crystal	space group	case	method	volume [Å³ per atom]
SnSi3O8	Immm	-	r²SCAN+D3(BJ)-ATM	8.8
ZrHf3O8	No. 10	at 3 GPa	WC	12.3
Si11GeN16	No. 1	-1% uniaxial strain along [001]	PBEsol	10.6
LiCd2	P6/mmm	-	PBE	21.0